Calculated properties

a 6-atom Ir cluster on bare TiN(111), ending in Ti, lowest flat-lying form by DFT-PBEsol (remark: the slab's magnetism may be an artefact) → min. d(Ir–Ir), intracluster 2.72 Å, closest contact with a surface Ti atom 2.40 Å, Bader net charge on the supported cluster (positive = electron-deficient) -5.30 e, net spin magnetization of the cluster by Hirshfeld partitioning 0.0 μB, metal–support adhesion energy of the whole cluster, with the free cluster held in its adsorbed shape (positive if bound) 29.98 eV
Ir_5/AlN(101̄0) (clean surface), energetically preferred flat adsorption geometry by r2SCAN+rVV10 → min. d(Ir–Ir), intracluster 2.40 Å, closest contact with a surface N atom 1.97 Å, Bader net charge on the supported cluster (positive = electron-deficient) -1.59 e, net spin magnetization of the cluster by Hirshfeld partitioning 4.6 μB, metal–support adhesion energy of the whole cluster, with the free cluster held in its adsorbed shape (positive if bound) 12.87 eV